DFT results

## AlCl* on Al/Co-terminated CoAl(110), 0.91 nm² cell
r²SCAN+rVV10//rev-vdW-DF2 results
remark: not checked against measurements; lies above a mixture of thinner and denser layers in rev-vdW-DF2; the slab's lower magnetic state isn't used
mean adsorption energy (per adsorbate, negative for favorable adsorption) at a surface density of 2.2 nm⁻²: -3.55 eV
mean adsorption energy (per adsorbate, negative for favorable adsorption) at a surface density of 3.3 nm⁻²: -3.55 eV
mean adsorption energy (per adsorbate, negative for favorable adsorption) at a surface density of 4.4 nm⁻²: -3.63 eV
mean adsorption energy (per adsorbate, negative for favorable adsorption) at a surface density of 5.5 nm⁻²: -3.64 eV

## NH3 adsorbed on Ru/Si-terminated CsCl-type RuSi(110), 0.97 nm² cell
optB88-vdW//rev-vdW-DF2 results
remark: not checked against measurements
mean adsorption energy (per adsorbate, negative for favorable adsorption) at a surface density of 1.0 nm⁻²: -0.96 eV
mean adsorption energy (per adsorbate, negative for favorable adsorption) at a surface density of 2.1 nm⁻²: -0.87 eV
mean adsorption energy (per adsorbate, negative for favorable adsorption) at a surface density of 3.1 nm⁻²: -0.81 eV
mean adsorption energy (per adsorbate, negative for favorable adsorption) at a surface density of 4.1 nm⁻²: -0.76 eV
mean adsorption energy (per adsorbate, negative for favorable adsorption) at a surface density of 5.1 nm⁻²: -0.65 eV
mean adsorption energy (per adsorbate, negative for favorable adsorption) at a surface density of 6.2 nm⁻²: -0.56 eV

## CO adsorbed on Ru(0001), 1.02 nm² cell
RPBE//rev-vdW-DF2 results
remark: a forced packing, past saturation
mean adsorption energy (per adsorbate, negative for favorable adsorption) at a surface density of 17.7 nm⁻²: -0.16 eV

## NO adsorbate layer on the N termination of ε-TaN(10-11), 1.12 nm² cell
r²SCAN+rVV10//rev-vdW-DF2 results
remark: not checked against measurements
mean adsorption energy (per adsorbate, negative for favorable adsorption) at a surface density of 4.5 nm⁻²: -3.99 eV